First-principles data

Within r²SCAN+rVV10, a surface O atom (bonded to Ga and Zn, and to Sn of the adsorbate; 0.8 Å below the adsorbate-free surface's top heavy atom) beside the adsorbed product of the step O-SnBr3* + H2O → O-SnBr2(OH)* + HBr (earlier: SnBr4 binds at O-H and loses Br as HBr) on amorphous InGaZnO4 with 6.9 OH per nm² (coverage 0.86 per nm²) (remark: one small patch, and a learned potential made the glass; the surface is metastable, as it has a lower form; the product may have lower forms) is found to have an internuclear distance of the oxygen-gallium bond of 1.83 Å, an internuclear distance of the oxygen-zinc bond of 1.87 Å and a d(O–Sn_ads) of 2.10 Å.